Simulation summary

| Compound | Space group | System | Theory | Remark | Substitution energy [eV] |
|---|---|---|---|---|---|
| S8 Sn3 Ti1 | No. 156 | I_S (site 7 of 8), 1 of 24 replaced | SevenNet-l3i5 (machine-learned potential) | doubtful: it includes the strain energy of another functional's geometry | 0.2 |
| Ca3Au2Ga7 | C2/m | Sc substituting for Ca (16-fold site), 1 in 9 | HSE06 | - | -0.1 |
| In1 Sb1 Se5 Sn2 | No. 4 | Bi_Sn (2-fold site), 1 of 8 replaced | LDA | doubtful: it includes the strain energy of another functional's geometry | 0.6 |
| Pb2SeS | P4/nmm | Sb substituting for Pb (next to 1 S and 5 Se), 1 in 16 | MACE-MPA-0 (machine-learned potential) | - | 1.0 |
| cinnabar-type cadmium telluride | - | Cl_Te, 1 of 12 replaced | PBEsol | doubtful | 0.0 |
| As2 Ga1 In5 N4 | No. 1 | Ge_As (next to 1 Ga and 3 In), 1 of 4 replaced | SG4 | doubtful: it includes the strain energy of another functional's geometry | 0.7 |
| Nb1 Rh2 Ta5 | No. 115 | Ti_Nb, 1 of 4 replaced | TM | doubtful: it includes the strain energy of another functional's geometry | -0.3 |
| Ge1 Ni2 Pd2 Si1 | No. 99 | Fe_Ni, 1 of 8 replaced | PBEsol | - | 0.7 |
| As1 Ga2 In2 N3 | No. 160 | Pb_In (4-fold site), 1 of 8 replaced | HSE06 | doubtful: it includes the strain energy of another functional's geometry | 2.4 |
| Ga1 H1 Rb1 Sb1 | No. 156 | Te_Sb, 1 of 9 replaced | PET-MAD-S 1.6 (machine-learned potential) | - | -0.5 |
| Ge1 Nb1 Ta1 | No. 62 | Si_Ge, 1 of 8 replaced | r2SCAN | - | -0.5 |
| LiCl | F-43m | Zn substituting for Li, 1 in 27 | r2SCAN+rVV10 | - | 4.1 |
| Au7 In2 Sb2 Zn1 | No. 69 | Ni_Au (6-fold site), 1 of 14 replaced | PBEsol | doubtful: it relaxed to a cell whose proportions differ from the given one's by over 8% | 0.2 |
| Ag4 As3 Sb1 Sr2 | No. 21 | Ge_As (8-fold site), 1 of 9 replaced | r2SCAN | - | 0.3 |
| Ba4 Ir1 O6 | No. 167 | In_Ir, 1 of 4 replaced | PET-OMat-S (machine-learned potential) | - | -1.9 |
| Ge5 Ni7 Pt1 Si3 | No. 6 | Mn_Ni (site 2 of 7), 1 of 14 replaced | vdW-DF2 | doubtful: it includes the strain energy of another functional's geometry | 0.3 |
| Cs3 H5 Mn1 | No. 140 | Rb_Cs (8-fold site), 1 of 12 replaced | LDA | doubtful: it includes the strain energy of another functional's geometry | 0.2 |
| Ag3 S8 Zr3 | No. 166 | In_Ag (6-fold site), 1 of 6 replaced | HSE06 | - | -3.2 |
| S3 Se5 Sn2 Zr2 | No. 156 | Te_Se (site 2 of 5), 1 of 20 replaced | BEEF-vdW | - | 0.8 |
| Cu2CdSiSe4 | Pmn21 | Sn substituting for Si, 1 in 4 | HSE06 | doubtful: it includes the strain energy of another functional's geometry | 0.4 |
| Sb4 Te3 | No. 166 | S_Te (3-fold site), 1 of 12 replaced | rSCAN | doubtful: it includes the strain energy of another functional's geometry | 0.0 |
| Cu1 Hf5 Pb3 | No. 193 | In_Pb, 1 of 12 replaced | SG4 | doubtful: it includes the strain energy of another functional's geometry | -0.1 |
| As1 S2 Sc4 Si1 | No. 10 | Al_Si, 1 of 4 replaced | LDA | doubtful: it includes the strain energy of another functional's geometry | 1.6 |
| strontium stannate | No. 74 | Hf_Sr, 1 of 8 replaced | PET-OMAD-S (machine-learned potential) | - | 1.4 |
| Co7 V1 | No. 187 | Pt_Co (site 2 of 3), 1 of 21 replaced | r2SCAN | doubtful | -0.6 |
| Ag7 Au3 | No. 2 | In_Au (next to 10 Ag and 2 Au), 1 of 9 replaced | PBEsol | doubtful | -0.1 |
| Ga8As3Sb5 | Amm2 | Se substituting for Sb (site 3 of 4), 1 in 10 | LDA | doubtful: it includes the strain energy of another functional's geometry | -0.2 |
| S3 Ta2 | No. 182 | Nb_Ta (site 1 of 3), 1 of 24 replaced | r2SCAN | - | -0.3 |
| V4Cr3Ir | P4/mmm | Zr substituting for V, 1 in 16 | r2SCAN | - | 1.3 |
| In2Si2O7 | C2/m | Ga substituting for In, 1 in 8 | r2SCAN | - | 0.0 |
| SrCu3O4 | Cmmm | Sb substituting for Cu (site 1 of 2), 1 in 12 | PBEsol | doubtful | -0.5 |
| orthorhombic copper germanium selenide | - | Sb_Se (next to 3 Cu and 1 Ge), 1 of 15 replaced | PBEsol | doubtful: it relaxed to a cell whose proportions differ from the given one's by over 8% | 1.2 |